Q: What does PBEsol give for VTi2Si2C5 [P3m1]?
A: The DOS near EF (about ±0.2 eV) is 0.520 states/eV per atom, the highest spin moment of any atom is 0.036 Bohr magnetons and the electron spin polarization in an energy window around EF is 10.75 %.

Task: estimate the PBEsol result for IrPtSi2 [Pmc21].
Answer: DOS near EF (about ±0.2 eV) 0.143 states/eV per atom, shear modulus (VRH average) 102.6 GPa, aggregate Young's modulus Y (VRH) 266.2 GPa, Poisson's ratio (Voigt–Reuss–Hill average) 0.296, polycrystalline P-wave velocity 5.283 km/s and transverse acoustic velocity vT in polycrystalline form 2.841 km/s

Q: What does rev-vdW-DF2 give for BiIn2TiTe6 [Cm]?
A: The DOS near EF (about ±0.2 eV) is 0.500 states/eV per atom.

Task: estimate the r²SCAN result for TaCo [P4/nmm].
Answer: DOS near EF (about ±0.2 eV) 0.726 states/eV per atom, ⟨vF⟩ 3.236 10⁵ m/s, electron spin polarization in an energy window around EF -36.91 % and highest spin moment of any atom 1.547 Bohr magnetons

Q: What does LDA (VWN) give for CuAuAgSn2 [P3m1]?
A: The DOS near EF (about ±0.2 eV) is 0.426 states/eV per atom.

Q: What does vdW-DF-C09 give for ordered LaCuAl0.5In0.5Ga2 [Pmm2] (under biaxial strain of +1.5% in the (100) plane, other dimensions fixed)?
A: The DOS near EF (about ±0.2 eV) is 0.296 states/eV per atom.

Task: estimate the r²SCAN result for VIr5 [Cmmm].
Answer: DOS near EF (about ±0.2 eV) 0.611 states/eV per atom

Task: estimate the WC result for AsP [C2/m].
Answer: DOS near EF (about ±0.2 eV) 0.106 states/eV per atom

Q: What does WC give for Ni2In [Fd-3m]?
A: The DOS near EF (about ±0.2 eV) is 1.292 states/eV per atom and the ΔE relative to P63/mmc is 2.96 meV/atom.

Q: What does LDA give for ScAs [P63/mmc]?
A: The DOS near EF (about ±0.2 eV) is 0.191 states/eV per atom and the ⟨vF⟩ is 4.777 10⁵ m/s.

Task: estimate the PBEsol result for CsCl-type CoFe (ε_[001] = +1.6%, uniaxial).
Answer: DOS near EF (about ±0.2 eV) 0.828 states/eV per atom, ⟨vF⟩ 3.587 10⁵ m/s, electron spin polarization in an energy window around EF -62.36 %, highest spin moment of any atom 2.716 Bohr magnetons, E_MAE (easy axis > 0) 0.019 meV/atom and magneto-crystalline anisotropy energy (MAE) per volume (positive values favour an easy axis) 0.271 MJ/m³
In experiments on unstrained Fe0.5Co0.5 (alloy), the magnetic anisotropy constant is -0.0068 MJ/m³ (293 K, K1). In experiments on unstrained CoFe (Pm-3m), the ordered moment is 2.9 μB (for Fe, ordered alloy, neutron diffraction and magnetometer).

Q: What does HSE06 give for chromium monoboride (CrB) [Cmcm] (+1.5% shear deformation between [001] and [100])?
A: The DOS near EF (about ±0.2 eV) is 0.414 states/eV per atom, the ⟨vF⟩ is 4.891 10⁵ m/s, the strain-induced change in total energy is 1.801 meV/atom and the σ_shear is 4.778 GPa.

Task: estimate the HSE06 result for HfV2SiC4 [P3m1] (at 8 GPa).
Answer: DOS near EF (about ±0.2 eV) 0.255 states/eV per atom

Q: What does LDA give for Ti2SiN [R-3m]?
A: The DOS near EF (about ±0.2 eV) is 0.669 states/eV per atom and the ⟨vF⟩ is 4.069 10⁵ m/s.

Task: estimate the rev-vdW-DF2 result for Hf2NbSe2Te4 [P3m1] (under biaxial strain of +4.5% in the (0001) plane, other dimensions fixed).
Answer: DOS near EF (about ±0.2 eV) 0.434 states/eV per atom, strain-induced change in total energy 33.88 meV/atom and mean in-plane stress (negative in compression) 4.107 GPa

Q: What does HSE06 give for Fe4CoPd2Ni [I4/mmm] ((001) plane strained biaxially by +2.4%)?
A: The DOS near EF (about ±0.2 eV) is 0.358 states/eV per atom, the electron spin polarization in an energy window around EF is -53.13 % and the highest spin moment of any atom is 3.320 Bohr magnetons.

Q: What does PBEsol give for CrCu2ZnN [P4/mmm]?
A: The DOS near EF (about ±0.2 eV) is 0.507 states/eV per atom, the electron spin polarization in an energy window around EF is 24.67 %, the highest spin moment of any atom is 1.407 Bohr magnetons, the E_MAE (easy axis > 0) is -0.031 meV/atom, the magneto-crystalline anisotropy energy (MAE) per volume (positive values favour an easy axis) is -0.441 MJ/m³ and the element-resolved orbital moment for the most magnetic element is -0.010 Bohr magnetons.

Task: estimate the PBEsol result for Nb5Ag2 [I4/mmm] (under biaxial strain of +2.4% in the (110) plane, other dimensions fixed).
Answer: DOS near EF (about ±0.2 eV) 0.900 states/eV per atom, strain-induced change in total energy 19.61 meV/atom and mean in-plane stress (negative in compression) 7.640 GPa

Q: What does PBEsol+SOC give for V2Fe [P-3m1]?
A: The DOS near EF (about ±0.2 eV) is 0.628 states/eV per atom.

Task: estimate the BEEF-vdW result for Y3Pt2Hg3 [P-62m].
Answer: DOS near EF (about ±0.2 eV) 0.663 states/eV per atom

Task: estimate the LDA result for Cr4Mo3 [C2/m] (in the Ti4Mo3 lattice).
Answer: DOS near EF (about ±0.2 eV) 0.955 states/eV per atom

Task: estimate the optB88-vdW result for La2Pt2Pd2P3 [I-4m2].
Answer: DOS near EF (about ±0.2 eV) 0.244 states/eV per atom

Task: estimate the LDA result for Cu2Pd5 [C2/m].
Answer: DOS near EF (about ±0.2 eV) 1.251 states/eV per atom

Q: What does HSE12s+SOC give for Hf3WCo2Ge3 [Amm2]?
A: The DOS near EF (about ±0.2 eV) is 0.255 states/eV per atom.

Q: What does OFR2 give for NbO [P4/nmm] (on the lattice of VO)?
A: The DOS near EF (about ±0.2 eV) is 0.353 states/eV per atom and the ⟨vF⟩ is 6.880 10⁵ m/s.

Q: What does vdW-DF2 give for BaSrIrMg [R3m]?
A: The DOS near EF (about ±0.2 eV) is 0.721 states/eV per atom.

Task: estimate the r²SCAN result for Ag2NiPbO4 [P2/m] (remark: not the ground state).
Answer: DOS near EF (about ±0.2 eV) 0.079 states/eV per atom, electron spin polarization in an energy window around EF 89.12 % and highest spin moment of any atom 1.654 Bohr magnetons

Q: What does WC give for Ca2NbO4 [I4/mmm]?
A: The DOS near EF (about ±0.2 eV) is 0.393 states/eV per atom.

Task: estimate the r2SCAN+rVV10 result for Ge2Si2C [Imm2].
Answer: DOS near EF (about ±0.2 eV) 0.071 states/eV per atom

Q: What does r²SCAN give for BaCdIn [C2/m]?
A: The DOS near EF (about ±0.2 eV) is 0.639 states/eV per atom.

Q: What does r²SCAN give for Ti2SiCrC4 [P3m1] (in the Ti2SiMoC4 lattice)?
A: The DOS near EF (about ±0.2 eV) is 0.088 states/eV per atom, the electron spin polarization in an energy window around EF is 82.90 %, the shear modulus (VRH average) is 71.69 GPa, the aggregate Young's modulus Y (VRH) is 187.0 GPa, the elastic stiffness constant C11 is 291.6 GPa and the elastic stiffness constant C12 is 107.6 GPa.

Task: estimate the LDA result for hexagonal C40 titanium disilicide.
Answer: DOS near EF (about ±0.2 eV) 0.408 states/eV per atom